First-principles data

When a (100)-oriented film of LaCuAl₃ (t ≈ 8 Å, outermost Cu atoms replaced with Co) is calculated with LDA, the density of states within about 0.2 eV of the Fermi level is 0.668 states/eV per atom. When the (100) surface of TiTaO4 (I-4m2) (3.9 Å film) is calculated with PBE, the density of states within about 0.2 eV of the Fermi level is 0.470 states/eV per atom, the spin polarisation near the Fermi level is 51.75 % and the largest spin moment on one atom is 0.296 μB. We ran PBE on epsilon-Au₃In(100) surface (t_film = 7.1 Å) (remark: doubtful: the k-mesh, or the interpolation on it, may be too coarse) and found that its density of states within about 0.2 eV of the Fermi level is 0.388 states/eV per atom. When rhombohedral Nb₂CN (R3̄m, #166) is calculated with PBE, the density of states within about 0.2 eV of the Fermi level is 0.312 states/eV per atom and the mean Fermi velocity is 7.344 10⁵ m/s. We ran LDA on trigonal Si₂CGe(112̄0) surface (P3m1, #156) (t_film = 8.6 Å) and found that its density of states within about 0.2 eV of the Fermi level is 0.192 states/eV per atom. When the (111) surface of Co (Fm-3m) (8.0 Å film) is calculated with PBE, the density of states within about 0.2 eV of the Fermi level is 0.743 states/eV per atom, the spin polarisation near the Fermi level is -60.12 % and the largest spin moment on one atom is 1.738 μB. We ran LDA on a (100)-oriented film of In (t ≈ 8 Å, outermost In atoms replaced with Al) (remark: doubtful) and found that its density of states within about 0.2 eV of the Fermi level is 0.482 states/eV per atom. When rhombohedral IrCo(112̄0) surface (R3̄m, #166) (t_film = 8.0 Å) is calculated with PBE (remark: not the ground state), the density of states within about 0.2 eV of the Fermi level is 1.476 states/eV per atom, the spin polarisation near the Fermi level is -15.99 % and the largest spin moment on one atom is 1.802 μB. We ran PBE on MnP-type NiGe(100) surface (t_film = 8.0 Å) and found that its density of states within about 0.2 eV of the Fermi level is 0.577 states/eV per atom. We ran PBEsol on the (0001) surface of Co3Si (P63/mmc) (3.9 Å film) and found that its density of states within about 0.2 eV of the Fermi level is 1.225 states/eV per atom, its spin polarisation near the Fermi level is -76.69 % and its largest spin moment on one atom is 1.416 μB. We ran r²SCAN+D3(BJ) on a sheet of HfVS4 (C2/m) (2 layers) and found that its density of states within about 0.2 eV of the Fermi level is 0.292 states/eV per atom, its spin polarisation near the Fermi level is 93.35 % and its largest spin moment on one atom is 1.116 μB. When tetragonal BaMgGe (P4/nmm, #129) is calculated with PBEsol, the density of states within about 0.2 eV of the Fermi level is 0.124 states/eV per atom. When trigonal WMo₂(101̄0) surface (P3̄m1, #164) (t_film = 3.8 Å) is calculated with LDA, the density of states within about 0.2 eV of the Fermi level is 1.109 states/eV per atom. We ran PBEsol on the (010) surface of PtPdSi2 (Pmc21) (12.0 Å film) and found that its density of states within about 0.2 eV of the Fermi level is 0.481 states/eV per atom. We ran r2SCAN on tetragonal YTaGa₆(100) surface (I4mm, #107) (t_film = 4.0 Å) (remark: doubtful: the cells may differ in a second way, such as a distortion that only some of them made, so their differences needn't come from the stated change) and found that its density of states within about 0.2 eV of the Fermi level is 0.517 states/eV per atom. We ran LDA (VWN) on delta′-NbN (P63/mmc) and found that its density of states within about 0.2 eV of the Fermi level is 0.201 states/eV per atom and its mean Fermi velocity is 4.781 10⁵ m/s. When fluorite-type NiSi₂(111) surface (t_film = 9.3 Å) is calculated with PBEsol, the density of states within about 0.2 eV of the Fermi level is 0.322 states/eV per atom. We ran PBE on α-Ti(101̄0) surface (P6₃/mmc, #194) (t_film = 7.6 Å) and found that its density of states within about 0.2 eV of the Fermi level is 1.772 states/eV per atom. We ran PBE on tetragonal MgZrRuIn (P4mm, #99) and found that its density of states within about 0.2 eV of the Fermi level is 0.516 states/eV per atom and its mean Fermi velocity is 4.165 10⁵ m/s. We ran PBE on a (0001) film of Mn3Sn (about 8 Å thick, with Ni for the outermost Mn) and found that its density of states within about 0.2 eV of the Fermi level is 0.778 states/eV per atom, its spin polarisation near the Fermi level is -11.34 % and its largest spin moment on one atom is 2.565 μB. When orthorhombic CoNiB₂(010) surface (Amm2, #38) (t_film = 8.6 Å) is calculated with r2SCAN, the density of states within about 0.2 eV of the Fermi level is 0.468 states/eV per atom. We ran PBE+D3(BJ) on an isolated sheet of orthorhombic VOBr (Pmmn, #59) (2-layer-thick film) and found that its density of states within about 0.2 eV of the Fermi level is 0.772 states/eV per atom, its spin polarisation near the Fermi level is 100 % and its largest spin moment on one atom is 1.498 μB. We ran PBE on tetragonal LaMnFeGe₂(100) surface (I4̄m2, #119) (t_film = 4.1 Å) and found that its density of states within about 0.2 eV of the Fermi level is 0.899 states/eV per atom, its spin polarisation near the Fermi level is -16.07 % and its largest spin moment on one atom is 3.214 μB. When B20 NiSi(001) surface (t_film = 6.7 Å) is calculated with PBE, the density of states within about 0.2 eV of the Fermi level is 0.379 states/eV per atom. We ran LDA on trigonal RuIrCo(112̄0) surface (P3m1, #156) (t_film = 5.3 Å) and found that its density of states within about 0.2 eV of the Fermi level is 1.438 states/eV per atom, its spin polarisation near the Fermi level is -5.13 % and its largest spin moment on one atom is 1.450 μB. We ran PBEsol on orthorhombic WIrO₄(100) surface (Cmmm, #65) (t_film = 9.8 Å) and found that its density of states within about 0.2 eV of the Fermi level is 0.600 states/eV per atom. We ran LDA on tetragonal Cr₂In (I4/mmm, #139) and found that its density of states within about 0.2 eV of the Fermi level is 0.932 states/eV per atom and its mean Fermi velocity is 2.818 10⁵ m/s. When the (001) surface of β-FeB (Pnma) (4.0 Å film) is calculated with PBEsol, the density of states within about 0.2 eV of the Fermi level is 0.401 states/eV per atom, the spin polarisation near the Fermi level is -34.32 % and the largest spin moment on one atom is 2.298 μB. When the (100) surface of TiMoSi2 (Imm2) (4.6 Å film) is calculated with LDA, the density of states within about 0.2 eV of the Fermi level is 0.639 states/eV per atom. When trigonal PtSb₂(112̄0) surface (P3̄m1, #164) (t_film = 9.8 Å) is calculated with PBEsol, the density of states within about 0.2 eV of the Fermi level is 0.597 states/eV per atom. We ran PW91 on orthorhombic TiMoSi₄(110) surface (F222, #22) (t_film = 8.2 Å) and found that its density of states within about 0.2 eV of the Fermi level is 0.515 states/eV per atom. When face-centered cubic Cu is calculated with PBEsol, the density of states within about 0.2 eV of the Fermi level is 0.311 states/eV per atom and the mean Fermi velocity is 10.68 10⁵ m/s.